PW91 run on Fe3CoPt3Ni5 (Pmm2), +3% biaxial strain parallel to (001), zero out-of-plane strain finished: calculated bandgap energy = 0.0 eV
PET-OMat-S (machine-learned potential) run on Ta5Al2C3 (R-3m) finished: elastic constant C44 = 149.9 GPa
PBEsol run on MnNbAs2 (P-3m1), (0001) in-plane biaxial strain of -2% finished: atomic volume = 16 Å3/atom
PET-OMAD-S (machine-learned potential) run on ScInGa4Al2N8 (I-4m2) finished: ΔE_f = -0.8 eV per atom
PBEsol run on Hf3Zr3SiC2N3 (Cm), (001) in-plane biaxial strain of +1.6% finished: density of electronic states g(E) within roughly 0.4 eV on either side of the Fermi level = 0.283 states/eV per atom, strain energy E_s = 8.257 meV per atom, mean in-plane stress σ_∥ (positive = tensile) = 6.360 GPa
PBE run on Li2HfWO6 (R3), +3.6% uniaxial deformation along [0001], cell otherwise fixed (remark: doubtful) finished: CBM effective mass = 1.15 m_e
PBEsol run on LiYAgP2 (Pmmm) finished: atomic volume = 17 Å3/atom
PBE+D3(BJ) run on MoSTe (P-3m1) finished: a = 3.319 angstrom, c-axis length = 12.93 angstrom, density = 6.885 g cm⁻³, mean nearest-neighbour distance = 2.515 angstrom